r2SCAN+rVV10 predicts that interstitial Co in Ge4Se3S (P-1) (an ordered alloy) has a nearest-neighbour distance d_NN of Co (neighbour: Ge), charge +1 of 2.27 Å, a nearest-neighbour distance d_NN of Co (neighbour: S), charge 0 of 2.21 Å and a nearest-neighbour distance d_NN of Co (neighbour: S), charge -1 of 2.16 Å.